Simulation summary

TiCuAl2 [P4/mmm] by mBEEF → formation energy -0.4 eV/atom
TiWC [Cm] by OFR2 (remark: doubtful: it includes the strain energy of another functional's geometry) → formation energy -0.5 eV/atom